First-principles data

Mo₂NbTe₈W (No. 6); PET-MAD-S 1.6 (machine-learned potential) (remark: doubtful: it includes the strain energy of another functional's geometry); energy of mixing from NbW3Te8 and NbMo3Te8 in the Pm structure: 1.104 meV/atom
BiGe₂SbTe₅(010) slab (No. 8), 12.3 Å thick film; RPBE (remark: doubtful: it includes the strain energy of another functional's geometry); surface energy: 0.01 J/m2
IrPtGe2 (Pmn21), (100) surface, 5.5 Å film; rev-vdW-DF2; work function: 4.88 eV
Cl₆CsKTe (No. 216), neutral cesium vacancy defect, 36-atom supercell, referenced to the pure elements; LDA (remark: doubtful: it includes the strain energy of another functional's geometry); defect formation energy: 5.43 eV
orthorhombic YMnO3 (Pnma), (100) surface, 8.4 Å film; PBEsol; surface energy: 1.11 J/m2
monoclinic ClKO₃, substitutional tellurium on the chlorine site, sublattice concentration 1/8; PBE; net spin moment of the cell: 1 μB; largest spin moment on one atom: 0.264 μB
ordered NbWSe₂.₅Te₁.₅ (No. 156), neutral antisite niobium on the tungsten sublattice (site 2 of 2), 36-atom supercell, referenced to the pure elements; PET-MAD-S 1.6 (machine-learned potential) (remark: doubtful: it includes the strain energy of another functional's geometry); defect formation energy: -1.46 eV
ordered Sn₀.₅Ge₀.₅O₂(001) slab (No. 13), 10.1 Å thick film; HSE06; ionization energy: 8.61 eV